First-principles data

harmonic transition-state theory on r2SCAN+rVV10//rev-vdW-DF2 predicts that the surface step CH3OH* → CH3* + OH* on aluminum/copper-terminated η2-CuAl(001), cell axes b < c < a (remark: the same calculation in rev-vdW-DF2 missed its lab check on barriers) has a log10 of the forward rate constant in s⁻¹ (200 °C) of 1.1, a log10 of the forward rate constant in s⁻¹ (300 °C) of 3.2, a log10 of the forward rate constant in s⁻¹ (400 °C) of 4.8, a log10 of the backward rate constant in s⁻¹ (300 °C, per site at unit coverages) of -11.6 and a log10 of the reaction probability per collision from the gas (300 °C) of -3.7.